Calculated properties

compound; case; method; remark; change in the interfacial barrier EC − EF on ferroelectric switching (P away from minus toward the electrode) [eV]
short-circuited TiN(111)/Hf₀.₅Zr₀.₅O₂(001)/TiN(111) capacitor with a polar Pca2_1 film and Ti-terminated electrodes; 8 cation planes thick, ordered alloy, rock-salt TiN strained to fit the film, abrupt single-domain model, polarization counted from cubic fluorite, with 1/2 N added for each outermost cation at its top interface, at the bottom electrode; LDA on r2SCAN+rVV10 geometries; "the same calculation in r2SCAN+rVV10 missed its lab check; a band edge is near the Fermi level in r2SCAN+rVV10, so carriers may spill into the film; includes any change in the interface's bonding"; 0.27